Simulation summary

Compound; Symmetry; Method; Result
monoclinic NaCuFe2Se4; #8; r2SCAN+rVV10; "maximum altermagnetic splitting ΔE_max 0.28 eV; mean altermagnetic band splitting 0.075 eV; energy gain of the most stable altermagnetic configuration over the lowest non-altermagnetic one 0.3 meV per magnetic atom"
LiMnF3; R3c; r2SCAN; "maximum altermagnetic splitting ΔE_max 0.03 eV; energy gain of the most stable altermagnetic configuration over the lowest non-altermagnetic one 8.2 meV per magnetic atom"